First-principles data

We ran r2SCAN+rVV10 on tetragonal BaIn₂Se₄ [I422] and found that its mean on site force constant (Ba) is 54 N/m, its mean on site force constant (In) is 146 N/m and its mean on site force constant (Se) is 99 N/m. We ran DFT-r2SCAN on cubic Mn₃SnC [Pm3̄m] and found that its mean on site force constant (Mn) is 132 N/m, its mean on site force constant (Sn) is 107 N/m and its mean on site force constant (C) is 200 N/m. We ran DFT-r2SCAN on PdSe2 [C2/c] and found that its mean on site force constant (Pd) is 158 N/m and its mean on site force constant (Se) is 129 N/m. When orthorhombic CH₁₀AlFN₂O₆P₂ [Cmcm] is calculated with r2SCAN+rVV10, the mean on site force constant (N) is 988 N/m, the mean on site force constant (H) is 242 N/m, the mean on site force constant (Al) is 332 N/m, the mean on site force constant (C) is 695 N/m, the mean on site force constant (P) is 984 N/m and the mean on site force constant (O) is 362 N/m. When ScNbIr2Bi2 [Pmn21] is calculated with DFT-r2SCAN, the mean on site force constant (Sc) is 128 N/m, the mean on site force constant (Nb) is 203 N/m, the mean on site force constant (Ir) is 200 N/m and the mean on site force constant (Bi) is 188 N/m. We ran r2SCAN+rVV10 on BaZn2Sb2 [Pnma] and found that its mean on site force constant (Ba) is 48 N/m, its mean on site force constant (Zn) is 73 N/m and its mean on site force constant (Sb) is 109 N/m. When double perovskite LiLa₂SbO₆ is calculated with DFT-r2SCAN, the mean on site force constant (Li) is 41 N/m, the mean on site force constant (La) is 184 N/m, the mean on site force constant (Sb) is 626 N/m and the mean on site force constant (O) is 177 N/m. We ran DFT-r2SCAN on rhombohedral Dy(HCO₂)₃ [R3m] and found that its mean on site force constant (Dy) is 202 N/m, its mean on site force constant (H) is 228 N/m, its mean on site force constant (C) is 941 N/m and its mean on site force constant (O) is 430 N/m. We ran r2SCAN+rVV10 on monoclinic TlGaI₄ [P2₁/c] and found that its mean on site force constant (Tl) is 19 N/m, its mean on site force constant (Ga) is 146 N/m and its mean on site force constant (I) is 59 N/m. We ran DFT-r2SCAN on tetragonal Ra₃In₂O₅Cl₂ [I4/mmm] and found that its mean on site force constant (Ra) is 99 N/m, its mean on site force constant (In) is 250 N/m, its mean on site force constant (O) is 125 N/m and its mean on site force constant (Cl) is 48 N/m. We ran r2SCAN+rVV10 on orthorhombic Cs₂O₂ [Immm] and found that its mean on site force constant (Cs) is 52 N/m and its mean on site force constant (O) is 142 N/m. When monoclinic CrP₄ [C2/c] is calculated with DFT-r2SCAN, the mean on site force constant (Cr) is 240 N/m and the mean on site force constant (P) is 228 N/m. When anatase-type TaON is calculated with DFT-r2SCAN, the mean on site force constant (Ta) is 446 N/m, the mean on site force constant (O) is 226 N/m and the mean on site force constant (N) is 309 N/m. We ran DFT-r2SCAN on YbAuIn [P-62m] and found that its mean on site force constant (Yb) is 70 N/m, its mean on site force constant (Au) is 78 N/m and its mean on site force constant (In) is 83 N/m. We ran DFT-r2SCAN on hexagonal Y₃NiAlS₇ [P6₃] and found that its mean on site force constant (Y) is 118 N/m, its mean on site force constant (Ni) is 89 N/m, its mean on site force constant (Al) is 224 N/m and its mean on site force constant (S) is 126 N/m. We ran r2SCAN+rVV10 on hexagonal Rb₃Rh₂Br₉ [P6₃/mmc] and found that its mean on site force constant (Rb) is 20 N/m, its mean on site force constant (Rh) is 267 N/m and its mean on site force constant (Br) is 77 N/m.